DFT results

1. NiIn2AgSb2 (F222, no. 22): PBEsol (remark: doubtful: it relaxed to a cell whose proportions differ from the given one's by over 8%) average volume per atom 21 Å³ per atom
2. SiGe (P63mc, no. 186), under biaxial strain of -0.5% in the (10-10) plane: LDA average volume per atom 20 Å³ per atom